hexagonal TiMoN<sub>2</sub> in P6<sub>3</sub>/mmc, ε<sub>biax</sub> = +2% in the (0001) plane, all other strains zero / LDA / mean distance to the closest neighbouring atom 2.148 Å / minimum first-shell coordination distance d<sub>min</sub> of Ti 2.166 Å / first-shell Ti bond distance (max.) 2.166 Å
rhombohedral CoNiSi<sub>4</sub> in R-3m, +1.5% axial strain along [0001] at fixed cross-section / PBEsol / mean distance to the closest neighbouring atom 2.306 Å / minimum first-shell coordination distance d<sub>min</sub> of Ni 2.330 Å / first-shell Ni bond distance (max.) 2.373 Å
Cs2PdCuF6 in Fm-3m / PBE (remark: doubtful) / mean distance to the closest neighbouring atom 2.312 Å
MoSnS4, sheet / PBE / mean distance to the closest neighbouring atom 2.452 Å / vertical distance between the top and bottom atoms 2.863 Å / lattice parameter along the a axis 3.475 Å / lattice constant b 6.514 Å / Mo-site bond length averaged over the 6 nearest neighbours 2.437 Å
rhombohedral scandium sesquioxide in R-3m, cell parameters taken from V<sub>2</sub>O<sub>3</sub> / PBEsol / mean distance to the closest neighbouring atom 1.881 Å / Sc-site bond length averaged over the 3 nearest neighbours 1.881 Å
cubic MgNb<sub>3</sub> in Pm-3n, ε<sub>biax</sub> = +2% in the (001) plane, all other strains zero / PBEsol / mean distance to the closest neighbouring atom 2.679 Å / minimum first-shell coordination distance d<sub>min</sub> of Nb 2.574 Å / first-shell Nb bond distance (max.) 3.273 Å
HfTa2W4N7 in C2/m, on the lattice of HfTa2Nb4N7 / PBE / mean distance to the closest neighbouring atom 2.136 Å / W-site bond length averaged over the 6 nearest neighbours 2.281 Å
hexagonal silicon(IV) oxide in P6<sub>3</sub>22, ε<sub>biax</sub> = +2.4% in the (0001) plane, all other strains zero / PBE / mean distance to the closest neighbouring atom 1.622 Å / minimum first-shell coordination distance d<sub>min</sub> of O 1.619 Å / first-shell O bond distance (max.) 1.624 Å
delta-tungsten mononitride, cell parameters taken from WC / PBEsol / mean distance to the closest neighbouring atom 2.193 Å / N-site bond length averaged over the 6 nearest neighbours 2.193 Å
ordered InSe<sub>0.5</sub>S<sub>0.5</sub>, freestanding sheet, +4% in-plane uniaxial strain perpendicular to the shortest lattice vector, other dimensions fixed / PBEsol / mean distance to the closest neighbouring atom 2.569 Å / vertical distance between the top and bottom atoms 5.322 Å / minimum first-shell coordination distance d<sub>min</sub> of Se 2.642 Å / first-shell Se bond distance (max.) 2.668 Å
alpha-lithium metagallate, +2.4% axial strain along [11-20] at fixed cross-section / PBEsol / mean distance to the closest neighbouring atom 2.035 Å / minimum first-shell coordination distance d<sub>min</sub> of O 1.998 Å / first-shell O bond distance (max.) 2.167 Å
orthorhombic copper(I) antimonide in Pmmn, cell parameters taken from Ni<sub>3</sub>Sb / PBEsol / mean distance to the closest neighbouring atom 2.501 Å / Cu-site bond length averaged over the 12 nearest neighbours 2.596 Å
tetragonal Ba<sub>2</sub>TiRuO<sub>6</sub> in P4/mmm, ε<sub>biax</sub> = -1.5% in the (001) plane, all other strains zero / PBEsol / mean distance to the closest neighbouring atom 2.117 Å / minimum first-shell coordination distance d<sub>min</sub> of Ti 1.952 Å / first-shell Ti bond distance (max.) 1.971 Å
monoclinic Hf<sub>2</sub>SiN<sub>4</sub> in Pm, cell parameters taken from Ge<sub>2</sub>SiN<sub>4</sub> / LDA / mean distance to the closest neighbouring atom 1.815 Å / Hf-site bond length averaged over the 4 nearest neighbours 1.976 Å
LuInSn in Imma, on the lattice of LuAlSn / PBE / mean distance to the closest neighbouring atom 2.948 Å / In-site bond length averaged over the 8 nearest neighbours 2.932 Å
cubic lead hafnium oxide in Pm-3m, cell parameters taken from PbRuO<sub>3</sub> / PBEsol / mean distance to the closest neighbouring atom 2.127 Å / Hf-site bond length averaged over the 6 nearest neighbours 1.965 Å
trigonal Sn<sub>2</sub>Re<sub>2</sub>S<sub>7</sub>Se in P3m1, ε<sub>biax</sub> = +2% in the (0001) plane, all other strains zero / PBE+D3(BJ) / mean distance to the closest neighbouring atom 2.528 Å / minimum first-shell coordination distance d<sub>min</sub> of Se 2.548 Å / first-shell Se bond distance (max.) 2.548 Å
trigonal ordered In<sub>0.5</sub>Sc<sub>0.5</sub>N in P3m1, cell parameters taken from InAlN<sub>2</sub> / LDA / mean distance to the closest neighbouring atom 2.003 Å / Sc-site bond length averaged over the 4 nearest neighbours 1.990 Å
orthorhombic WMoRu<sub>5</sub>Ir in Amm2, [100]–[001] shear strain: +3.6% / r2SCAN / mean distance to the closest neighbouring atom 2.641 Å / minimum first-shell coordination distance d<sub>min</sub> of W 2.653 Å / first-shell W bond distance (max.) 2.765 Å
cubic trisilicon tetranitride in Fd-3m, cell parameters taken from Ge<sub>3</sub>N<sub>4</sub> / PBEsol / mean distance to the closest neighbouring atom 1.931 Å / mean distance between the Si site and its first-shell neighbors 1.968 Å
HfSO5 in Pnma, on the lattice of TiSO5 / PBE / mean distance to the closest neighbouring atom 1.586 Å / Hf-site bond length averaged over the 6 nearest neighbours 2.042 Å
rhombohedral Cu<sub>3</sub>Rh in R-3m, cell parameters taken from Ru<sub>3</sub>Rh / PBE / mean distance to the closest neighbouring atom 2.675 Å / Cu-site bond length averaged over the 12 nearest neighbours 2.692 Å
ordered Cd<sub>0.75</sub>Zn<sub>0.25</sub>Br<sub>2</sub>, freestanding sheet, cell parameters taken from Cd<sub>3</sub>ZnCl<sub>8</sub> / LDA / mean distance to the closest neighbouring atom 2.638 Å / vertical distance between the top and bottom atoms 3.351 Å / Br-site bond length averaged over the 3 nearest neighbours 2.664 Å
SnCdTe<sub>2</sub>, freestanding sheet, cell parameters taken from SnGeTe<sub>2</sub> / PBEsol / mean distance to the closest neighbouring atom 2.893 Å / vertical distance between the top and bottom atoms 3.337 Å / Cd-site bond length averaged over the 3 nearest neighbours 3.036 Å
rhombohedral ordered Ge<sub>0.4</sub>Si<sub>0.6</sub> in R3m, ε<sub>biax</sub> = +3% in the (0001) plane, all other strains zero / PBEsol / mean distance to the closest neighbouring atom 2.409 Å / minimum first-shell coordination distance d<sub>min</sub> of Ge 2.421 Å / first-shell Ge bond distance (max.) 2.477 Å
CoNiBr<sub>4</sub>, freestanding sheet, under an in-plane biaxial strain of +2.25% / PBE / mean distance to the closest neighbouring atom 2.586 Å / vertical distance between the top and bottom atoms 2.768 Å / minimum first-shell coordination distance d<sub>min</sub> of Co 2.607 Å / first-shell Co bond distance (max.) 2.621 Å
ordered PtS<sub>0.5</sub>Te<sub>0.5</sub>, freestanding sheet, -1% uniaxial strain along the shortest lattice vector / PBEsol / mean distance to the closest neighbouring atom 2.448 Å / vertical distance between the top and bottom atoms 3.889 Å / minimum first-shell coordination distance d<sub>min</sub> of Te 2.576 Å / first-shell Te bond distance (max.) 2.577 Å / in-plane transverse strain 0.582 %
SrHfSe<sub>6</sub>, freestanding sheet / PBE / mean distance to the closest neighbouring atom 2.811 Å / vertical distance between the top and bottom atoms 8.815 Å / lattice parameter along the a axis 3.918 Å / mean distance between the Se site and its first-shell neighbors 3.020 Å
trigonal ordered Ga<sub>0.5</sub>Al<sub>0.5</sub>As in P3m1, cell parameters taken from GaAlP<sub>2</sub> / PBEsol / mean distance to the closest neighbouring atom 2.361 Å / As-site bond length averaged over the 4 nearest neighbours 2.362 Å
As2 Cl2 Nb1 Sb1 in No. 156, on the lattice of SbNbP2Cl2 / PBE+D3(BJ) / mean distance to the closest neighbouring atom 2.668 Å / As-site bond length averaged over the 3 nearest neighbours 2.615 Å
Li2IrOsO6 in R-3, -3% biaxial strain in the (0001) plane, other dimensions held / PBE / mean distance to the closest neighbouring atom 1.868 Å / minimum first-shell coordination distance d<sub>min</sub> of Os 1.916 Å / first-shell Os bond distance (max.) 1.916 Å
orthorhombic NbWV<sub>2</sub>Si<sub>4</sub> in Pmm2, cell parameters taken from NbZrV<sub>2</sub>Si<sub>4</sub> / PBEsol / mean distance to the closest neighbouring atom 2.538 Å / W-site bond length averaged over the 12 nearest neighbours 2.804 Å